gaseous MoO2Cl(NEtMe), name: chloro(ethylmethylamido)dioxomolybdenum by ωB97M-V without VV10//ωB97X-D3(BJ) (remark: not checked against measurements) => isotropic static electronic polarizability 15.9 Å3